First-principles data

nickel chromate in Cmcm, orthorhombic | r2SCAN+U | RMS atomic displacement (Ni, a axis, 298 K): 0.072 Å | rms displacement of Ni along the b axis at 298 K: 0.074 Å | rms vibrational amplitude of nickel in the c direction at 298 K: 0.071 Å | RMS atomic displacement (Cr, a axis, 298 K): 0.060 Å | rms displacement of Cr along the b axis at 298 K: 0.066 Å | rms vibrational amplitude of chromium in the c direction at 298 K: 0.073 Å